trigonal PtBaTeO6 (space group #149) was studied in MS2 (remark: doubtful: it includes the strain energy of another functional's geometry), where its energy of formation equals -1.51 eV/atom.